First-principles data

formula & space group & system & method & remark & WF [eV] & experiment \\
\hline
WNbO$_4$ & #65 & (010) surface, thickness t = 3.5 Å & GGA-PBE & - & 5.07 & - \\
rutile VO$_2$ & #136 & (100) surface, thickness t = 11.3 Å & LDA & - & 5.72 & VO2 (P21/c): work function = 4.81 eV \\
Co$_2$Pd & #71 & (001) surface, thickness t = 4.0 Å & GGA-PBEsol & - & 4.30 & - \\
Co$_3$Pt & #221 & (111) surface, thickness t = 4.2 Å & r²SCAN & - & 5.04 & - \\
Ta$_2$N & #164 & (10$\bar{1}$0) surface, thickness t = 13.4 Å & LDA & - & 4.25 & - \\
GeNiSi & #216 & (110) surface, thickness t = 9.9 Å & GGA-PBEsol & - & 4.77 & - \\
Pt & #225 & (111) surface, thickness t = 20.5 Å & GGA-PBEsol & - & 5.79 & work function = 5.7 eV (single crystal, (111) face, photoemission) \\
MnP-type NiGe & - & (001) surface, thickness t = 5.8 Å & GGA-PBE & - & 4.35 & - \\
HfZrNbN$_3$ & #107 & (110) surface, thickness t = 8.9 Å & GGA-PBEsol & - & 2.57 & - \\
L12 Fe$_3$Ge & - & (111) surface, thickness t = 10.5 Å & LDA & - & 4.53 & - \\
MoCo$_2$B$_4$ & #71 & (100) surface, thickness t = 7.6 Å & GGA-PBE & - & 5.19 & - \\
TiMoN & #119 & (100) surface, thickness t = 4.2 Å & LDA & - & 4.09 & - \\
Ti$_5$C$_2$N$_3$ & #12 & (100) surface, thickness t = 4.4 Å & GGA-PBE & - & 4.43 & - \\
Ru$_2$GaP & #4 & (100) surface, thickness t = 14.1 Å & GGA-PBE & - & 4.59 & - \\
In$_2$SbBi & #11 & (010) surface, thickness t = 9.7 Å & LDA & - & 4.32 & - \\
Sc$_2$Te$_3$ & - & As on the Te site (6-fold site) in a sheet, 8.33% As substitution & HSE & - & 6.14 & - \\
SnGe & #51 & (001) surface, d$_{slab}$ = 18.5 Å, hydrogen termination & LDA & - & 4.45 & - \\
Pb$_2$SSe & #12 & (010) surface, thickness t = 6.3 Å & GGA-PBEsol & - & 4.09 & - \\
PdSi & #59 & (001) surface, thickness t = 10.0 Å & r2SCAN+rVV10 & doubtful & 4.06 & - \\
Ru2Ir & P-3m1 & (0001) surface, 13.2 Å film & GGA-PBEsol & - & 5.31 & - \\
RuCo$_2$ & #12 & (100) surface, thickness t = 9.0 Å & GGA-PBEsol & - & 4.62 & - \\
PtNiGeSi & #4 & (100) surface, thickness t = 4.9 Å & GGA-PBE & - & 4.67 & - \\
AgSe & - & (110) film, film thickness ~10 Å & optB88-vdW & - & 6.04 & - \\
Rh2GeSi & Pmn21 & (100) surface, 9.6 Å film & GGA-PBE & - & 4.62 & - \\
Ta & - & (111) film, ≈10 Å thick, Ta → Fe substitution at the outermost Ta sites & LDA & doubtful & 4.11 & - \\
YLuN2 & P4/mmm & (110) surface, 9.5 Å film & GGA-PBE & - & 2.74 & - \\
YIn$_2$N$_3$ & #71 & (001) surface, thickness t = 14.9 Å & GGA-PBE & - & 4.80 & - \\
TaMo2S5Se & Cm & sheet, 2 layers & PBE+D3(BJ) & doubtful & 5.85 & - \\
FeSi-type CoSi & - & (001) surface, thickness t = 11.0 Å & GGA-PBE & - & 4.52 & CoSi (P213): work function = 4.87 eV (polycrystal) \\
HfSeTe & #156 & sheet, number of layers: 1 & GGA-PBEsol & - & 4.86 & - \\
bcc Sr & - & (110) surface, thickness t = 13.2 Å & LDA & - & 1.29 & Sr (Fm-3m): work function = 2.74 eV (mean of literature values, surface cleanliness less certain) \\
TaPbSe$_2$ & #187 & (11$\bar{2}$0) surface, thickness t = 6.8 Å & r2SCAN+rVV10 & - & 4.36 & - \\